Computed values

With RPBE//rev-vdW-DF2, we obtain for the reaction WO2Br2* → WO2Br* + Br* on W(110) (remark: a bond is so stretched that an adsorbate may be little more than its pieces) a reaction barrier measured from the adsorbed reactant of 0.32 eV.
Calculations on the dissociation of adsorbed SiHBr into adsorbed SiH and Br on Si/Ti-terminated C54 TiSi2(131) (a < b < c setting) with RPBE//rev-vdW-DF2 yield a reaction barrier measured from the adsorbed reactant of 0.03 eV.
Calculations on the reaction AlH(N(CH3)2)2* → Al(N(CH3)2)2* + H* on Al/Rh-terminated RhAl(110) with RPBE//rev-vdW-DF2 (remark: the top lies below the separated reactants or products) yield a reaction barrier measured from the adsorbed reactant of 0.02 eV and an apparent activation energy relative to the gas-phase reactant of -1.84 eV.
Calculations on the reaction Ru(Me-amd)* → Ru* + Me-amd* on Al-terminated RuAl(100) (Me-amd: N,N'-dimethylacetamidinate) with optB88-vdW//rev-vdW-DF2 (remark: the same calculation in rev-vdW-DF2 missed its lab check) yield a reaction barrier measured from the adsorbed reactant of 0.48 eV.
With RPBE//rev-vdW-DF2, we obtain for the reaction Al(acac)* → Al* + acac* on Cu(111) (acac: acetylacetonate) a reaction barrier measured from the adsorbed reactant of 2.90 eV.
Calculations on the reaction Ta(NH)* → TaN* + H* on N-terminated ε-TaN(10-11) with optB88-vdW//rev-vdW-DF2 (remark: the same calculation in rev-vdW-DF2 missed its lab check) yield a reaction barrier measured from the adsorbed reactant of 0.97 eV.
Calculations on the elementary step Zn(C2H5)* → Zn* + C2H5* on the (0001) surface of cobalt with rev-vdW-DF2 (remark: this method missed its lab check) yield a reaction barrier measured from the adsorbed reactant of 0.78 eV.
Calculations on the surface dissociation step Ti(NH2)F3* + * → Ti(NH2)F2* + F* on N/Ti-terminated TiN(100) with optB88-vdW//rev-vdW-DF2 (remark: the same calculation in rev-vdW-DF2 missed its lab check) yield a reaction barrier measured from the adsorbed reactant of 1.89 eV.
Calculations on the reaction N2* → 2 N* on Si-terminated CoSi2(111) with rev-vdW-DF2 (remark: this method missed its lab check; the surface itself rearranges; a much lower path may exist) yield a reaction barrier measured from the adsorbed reactant of 2.15 eV and an apparent activation energy relative to the gas-phase reactant of 2.05 eV.
Calculations on the reaction Hf(N(CH3)2)(NH3)* → Hf(N(CH3)2)(NH2)* + H* on Hf/N-terminated HfN(100) with r2SCAN+rVV10//rev-vdW-DF2 (remark: the same calculation in rev-vdW-DF2 missed its lab check; the program warned about an electronic state; the barrier may be too low, as DFT didn't follow the whole path) yield a reaction barrier measured from the adsorbed reactant of 0.19 eV.
Calculations on the dissociation of adsorbed ZnBr into adsorbed Zn and Br on Mo(110) with optB88-vdW//rev-vdW-DF2 (remark: the same calculation in rev-vdW-DF2 missed its lab check) yield a reaction barrier measured from the adsorbed reactant of 0.05 eV.
With RPBE//rev-vdW-DF2, we obtain for the elementary step *SiF3N(CH3)2 → *SiF2N(CH3)2 + *F on tetragonal-phase MoSi2(110) with mixed Mo/Si termination (remark: DFT didn't follow the whole path; the reactant is unbound in this method, so this means little) a reaction barrier measured from the adsorbed reactant of 0.60 eV.
With optB88-vdW//rev-vdW-DF2, we obtain for CH2NH* → CH2N* + H* on the Al-terminated Al3Ti(110) surface (remark: the same calculation in rev-vdW-DF2 missed its lab check) a reaction barrier measured from the adsorbed reactant of 0.81 eV and an apparent activation energy relative to the gas-phase reactant of -0.83 eV.
With optB88-vdW//rev-vdW-DF2, we obtain for the surface reaction CH2C(CH)CH2_ads → CH2C(C)CH2_ads + H_ads on single-crystal Ru(10-15) (remark: the same calculation in rev-vdW-DF2 missed its lab check) a reaction barrier measured from the adsorbed reactant of 0.03 eV.
With r2SCAN+rVV10//rev-vdW-DF2, we obtain for the reaction Al(N(CH3)2)F* → AlF* + N(CH3)2* on Al/Ir-terminated IrAl(110) (remark: the same calculation in rev-vdW-DF2 missed its lab check) a reaction barrier measured from the adsorbed reactant of 0.71 eV.
Calculations on the reaction cyclo[C(CF3)CHC(CF3)OSiHO]* → SiHOC(CF3)(CHC(CF3)(O))* on Ir(211) with RPBE//rev-vdW-DF2 yield a reaction barrier measured from the adsorbed reactant of 0.75 eV.
With RPBE//rev-vdW-DF2, we obtain for the reaction Ru(tmm)(CO)* → Ru(tmm)* + CO* on Ru/Si-terminated CsCl-type RuSi(110) (tmm: trimethylenemethane) a reaction barrier measured from the adsorbed reactant of 0.29 eV.
Calculations on the surface reaction cyclo[C(C)CCHCHCH](a) → CCHCHCHCC(a) on the Rh(211) facet with optB88-vdW//rev-vdW-DF2 (remark: the same calculation in rev-vdW-DF2 missed its lab check) yield a reaction barrier measured from the adsorbed reactant of 0.74 eV.
Calculations on CH3* → CH2* + H* on the Ni/Si-terminated NiSi(010) surface (lattice parameters b < a < c) with optB88-vdW//rev-vdW-DF2 (remark: the same calculation in rev-vdW-DF2 missed its lab check) yield a reaction barrier measured from the adsorbed reactant of 1.51 eV.
With optB88-vdW//rev-vdW-DF2, we obtain for splitting of AlH2(N(CH3)3)* into AlH2* and N(CH3)3* on the Al/Sc termination of Al3Sc(111) (remark: the same calculation in rev-vdW-DF2 missed its lab check) a reaction barrier measured from the adsorbed reactant of 0.62 eV.
With optB88-vdW//rev-vdW-DF2, we obtain for *SiIN(CH3)2 → *N(CH3)2 + *SiI on the Si-terminated (112) facet of tetragonal-phase WSi2 (remark: the same calculation in rev-vdW-DF2 missed its lab check) a reaction barrier measured from the adsorbed reactant of 0.13 eV.
Calculations on the reaction Al(hfac)Cl2* → Al(hfac)Cl* + Cl* on Al-terminated θ-CuAl2(001) (hfac: hexafluoroacetylacetonate) with r2SCAN+rVV10//rev-vdW-DF2 (remark: the same calculation in rev-vdW-DF2 missed its lab check) yield a reaction barrier measured from the adsorbed reactant of 0.20 eV and an apparent activation energy relative to the gas-phase reactant of -2.51 eV.
Calculations on CHOH* → HCO* + H* on the Si-terminated Mo3Si(110) surface with RPBE//rev-vdW-DF2 yield a reaction barrier measured from the adsorbed reactant of 0.68 eV.
With optB88-vdW//rev-vdW-DF2, we obtain for AlF2* dissociation to AlF* + F* on the (110) face of the γ phase of TiAl, Al-terminated (remark: the same calculation in rev-vdW-DF2 missed its lab check) a reaction barrier measured from the adsorbed reactant of 0.62 eV.